Calculated properties

formula & case & functional & remark & Mo–Br separation at the saddle point for the bond that breaks [angstrom] & minimum possible magnitude of the transition state's imaginary frequency [1/cm] \\
\hline
disordered RuO2 layer on Ru(0001), with 3.8 OH per nm² (a model of ruthenium's native oxide) & reaction MoO2Br2 → MoO2Br* + Br*, 1.57 nm² cell & r2SCAN+rVV10 & one patch of a glass that a learned potential made; the saddle may be that of another motion & 3.68 & 32 \\